DFT results

[GGA-PBEsol] InAlGa2S6 in Cm, -1.5% uniaxial strain along [010]: longest center-to-vertex distance in the Al coordination polyhedron = 2.580 Å, ⟨ε⊥⟩ = 0.473 %
[GGA-PBE] AlB₇N₈ in Cm, +1% (001) biaxial strain: longest center-to-vertex distance in the Al coordination polyhedron = 1.822 Å, ε⊥ (normal to the (001) plane) = -0.300 %